With GGA-PBEsol, we obtain for Ca3CdO4 in Cmmm (-1.5% uniaxial strain along [100], other dimensions held) an avg. NN distance rNN of 2.349 Å, a shortest center-to-vertex distance in the Ca coordination polyhedron of 2.338 Å and a longest Ca bond length in the first coordination shell of 2.378 Å.

With GGA-PBE, we obtain for HfZrSiGeO8 in I-4 (+2.25% shear strain between [110] and [001]) an avg. NN distance rNN of 1.798 Å, a shortest center-to-vertex distance in the Ge coordination polyhedron of 1.786 Å and a longest Ge bond length in the first coordination shell of 1.788 Å.

With PBE+D3(BJ), we obtain for NbW2ReSe8 in P3m1 (+1.5% shear strain between [11-20] and [1-100]) an avg. NN distance rNN of 2.540 Å, a shortest center-to-vertex distance in the Re coordination polyhedron of 2.504 Å and a longest Re bond length in the first coordination shell of 2.528 Å.

With r²SCAN, we obtain for a two-dimensional (2D) nanosheet of Ga2SeTe an avg. NN distance rNN of 2.504 Å, a geometric thickness (center to center of the outermost atoms) of 4.843 Å, a unit-cell parameter a of 3.935 Å and an average Ga-site bond length (4 nearest neighbors) of 2.539 Å.

With r²SCAN, we obtain for BaSrHf2O6 in P4/mmm (+1% uniaxial strain along [001], other dimensions held) an avg. NN distance rNN of 2.238 Å, a shortest center-to-vertex distance in the Hf coordination polyhedron of 2.058 Å and a longest Hf bond length in the first coordination shell of 2.117 Å.

With GGA-PBEsol, we obtain for ClCsHK in No. 99 (+2.4% uniaxial strain along [001], other dimensions held) an avg. NN distance rNN of 2.888 Å, a shortest center-to-vertex distance in the H coordination polyhedron of 2.656 Å and a longest H bond length in the first coordination shell of 2.656 Å.

Calculations on AlBi2FeO6 in No. 146 (+2.4% uniaxial strain along [1-100], other dimensions held) with GGA-PBE (remark: not the ground state) yield an avg. NN distance rNN of 2.008 Å, a shortest center-to-vertex distance in the Bi coordination polyhedron of 2.262 Å and a longest Bi bond length in the first coordination shell of 2.595 Å.

Calculations on LiNaNb2O6 in No. 146 (+3.6% biaxial strain in the (0001) plane, other dimensions held) with GGA-PBEsol yield an avg. NN distance rNN of 1.970 Å, a shortest center-to-vertex distance in the Nb coordination polyhedron of 1.882 Å and a longest Nb bond length in the first coordination shell of 2.155 Å.

Calculations on In2N7Sc5 in No. 12 (-2.25% biaxial strain in the (001) plane, other dimensions held) with r²SCAN yield an avg. NN distance rNN of 2.212 Å, a shortest center-to-vertex distance in the N coordination polyhedron of 2.199 Å and a longest N bond length in the first coordination shell of 2.309 Å.

With GGA-PBEsol, we obtain for RhAl in P3m1 (on the lattice of RhCo) an avg. NN distance rNN of 2.441 Å and an average Al-site bond length (12 nearest neighbors) of 2.575 Å.

Calculations on SrPb3 in Pm-3m (-3% biaxial strain in the (001) plane, other dimensions held) with r²SCAN yield an avg. NN distance rNN of 3.435 Å, a shortest center-to-vertex distance in the Pb coordination polyhedron of 3.435 Å and a longest Pb bond length in the first coordination shell of 3.489 Å.

Calculations on a two-dimensional (2D) nanosheet of SSeSn2 with GGA-PBEsol yield an avg. NN distance rNN of 2.626 Å, a geometric thickness (center to center of the outermost atoms) of 2.760 Å, a unit-cell parameter a of 4.127 Å, a lattice constant b of 4.224 Å and a d_avg (Sn site to first-shell neighbours) of 2.823 Å.